- tetragonal BaNiZnAs<sub>2</sub> [#119]: DFT (PBEsol) C<sub>33</sub> 68.02 GPa, C<sub>44</sub> 32.46 GPa, ħω_p (directional average) 3.876 eV, ab-plane unscreened plasma frequency 4.182 eV, intraband plasma energy for polarisation parallel to the c axis 3.176 eV, ⟨ρλ⟩ (orientational average) 14.71 10⁻¹⁶ Ω m²
- rhombohedral Ra<sub>4</sub>As<sub>3</sub>PH<sub>4</sub> [#160]: DFT (PBEsol) C<sub>33</sub> 36.54 GPa, C<sub>44</sub> 21.63 GPa, highest Γ-point phonon frequency of the simulation cell 2106 cm-1, ΔH<sub>mix</sub> relative to RaAsH (R3m) and RaPH (R3m) 1.859 meV atom⁻¹, ν<sub>H</sub> 0.279, longitudinal acoustic velocity (polycrystalline average) 2.929 km/s
- Cu2ScAlS4 [No. 121]: DFT (PBEsol) C<sub>33</sub> 95.42 GPa, C<sub>44</sub> 20.41 GPa, ν<sub>H</sub> 0.408
- rhombohedral HfV<sub>3</sub>S<sub>6</sub> [#148]: HSE03 C<sub>33</sub> 111.9 GPa, C<sub>44</sub> 32.51 GPa, highest Γ-point phonon frequency of the simulation cell 431.0 cm-1, ν<sub>H</sub> 0.218, longitudinal acoustic velocity (polycrystalline average) 4.314 km/s, shear sound speed (polycrystalline) 2.591 km/s
- CaCo3SnGe [P-6m2]: r2SCAN meta-GGA C<sub>33</sub> 267.0 GPa, C<sub>44</sub> 85.43 GPa, ν<sub>H</sub> 0.260, longitudinal acoustic velocity (polycrystalline average) 5.515 km/s, shear sound speed (polycrystalline) 3.140 km/s, Debye temperature (elastic) 412.4 K
- Sr2Pd3Ge [R-3m]: DFT (PBEsol) C<sub>33</sub> 151.4 GPa, C<sub>44</sub> 13.92 GPa, ν<sub>H</sub> 0.357, longitudinal acoustic velocity (polycrystalline average) 3.976 km/s, shear sound speed (polycrystalline) 1.877 km/s, Debye temperature (elastic) 232.9 K
- tetragonal Ta<sub>2</sub>Ru<sub>3</sub>Al [#123]: HSE06 hybrid DFT C<sub>33</sub> 417.4 GPa, C<sub>44</sub> 116.4 GPa, ν<sub>H</sub> 0.315, longitudinal acoustic velocity (polycrystalline average) 5.595 km/s, shear sound speed (polycrystalline) 2.908 km/s, Debye temperature (elastic) 394.8 K
- tetragonal Zr<sub>2</sub>Ge [#140]: HSE06 hybrid DFT C<sub>33</sub> 257.2 GPa, C<sub>44</sub> 113.0 GPa, ν<sub>H</sub> 0.200, longitudinal acoustic velocity (polycrystalline average) 6.053 km/s, shear sound speed (polycrystalline) 3.705 km/s, Debye temperature (elastic) 449.5 K
- tetragonal Ca<sub>3</sub>AgMg<sub>2</sub> [#123]: DFT (PBEsol) C<sub>33</sub> 33.05 GPa, C<sub>44</sub> 23.39 GPa, ħω_p (directional average) 5.093 eV, ab-plane unscreened plasma frequency 5.125 eV, intraband plasma energy for polarisation parallel to the c axis 5.029 eV, ⟨ρλ⟩ (orientational average) 11.98 10⁻¹⁶ Ω m²
- hexagonal KNbTe<sub>2</sub> [#187]: DFT (PBEsol) C<sub>33</sub> 87.63 GPa, C<sub>44</sub> 24.71 GPa, ν<sub>H</sub> 0.261, longitudinal acoustic velocity (polycrystalline average) 3.772 km/s, shear sound speed (polycrystalline) 2.146 km/s, Debye temperature (elastic) 235.8 K
- tetragonal CaLiSb [#139]: DFT (PBEsol) C<sub>33</sub> 77.81 GPa, C<sub>44</sub> 15.27 GPa, ν<sub>H</sub> 0.253, longitudinal acoustic velocity (polycrystalline average) 4.214 km/s, shear sound speed (polycrystalline) 2.424 km/s, Debye temperature (elastic) 272.8 K
- CaLaPd2As2 [P-3m1]: DFT (PBEsol) C<sub>33</sub> 97.73 GPa, C<sub>44</sub> 34.44 GPa, ν<sub>H</sub> 0.313, longitudinal acoustic velocity (polycrystalline average) 4.376 km/s, shear sound speed (polycrystalline) 2.285 km/s, Debye temperature (elastic) 274.9 K
- NbIrZn [P-62m]: DFT (PBEsol) C<sub>33</sub> 325.0 GPa, C<sub>44</sub> 60.06 GPa, ν<sub>H</sub> 0.342, longitudinal acoustic velocity (polycrystalline average) 5.070 km/s, shear sound speed (polycrystalline) 2.482 km/s, Debye temperature (elastic) 336.8 K
- rhombohedral CoIrGe<sub>2</sub>Si<sub>2</sub> [#166]: DFT (PBEsol) C<sub>33</sub> 221.6 GPa, C<sub>44</sub> 51.41 GPa, ħω_p (directional average) 5.017 eV, ab-plane unscreened plasma frequency 5.499 eV, intraband plasma energy for polarisation parallel to the c axis 3.876 eV, ⟨ρλ⟩ (orientational average) 12.56 10⁻¹⁶ Ω m²
- Y3Zn2In [P4/mmm]: HSE06 hybrid DFT C<sub>33</sub> 92.45 GPa, C<sub>44</sub> 55.02 GPa, ν<sub>H</sub> 0.234, longitudinal acoustic velocity (polycrystalline average) 4.419 km/s, shear sound speed (polycrystalline) 2.602 km/s, Debye temperature (elastic) 296.6 K
- tetragonal SrMgCu [#129]: DFT (PBEsol) C<sub>33</sub> 37.86 GPa, C<sub>44</sub> 17.88 GPa, ħω_p (directional average) 4.744 eV, ab-plane unscreened plasma frequency 5.227 eV, intraband plasma energy for polarisation parallel to the c axis 3.588 eV, ⟨ρλ⟩ (orientational average) 13.68 10⁻¹⁶ Ω m²